Computed values

low-density a-InGaZnO4 model with ρ = 5.53 g·cm⁻³, Ga atom (bonded to 4 O at 1.83 to 1.93 Å), undefected host, quenched structure no. 3
functional: r2SCAN with semicore states
remark: such values missed their lab check; a learned potential made the glass; the sign means little, as η is near 1
⁷¹Ga quadrupolar coupling constant C_Q: -17.4 MHz